DFT results

Calculations on La3NiIr2P3 (I41md, no. 109) with revTPSS yield a volume per atom of 19.7 Å³/atom.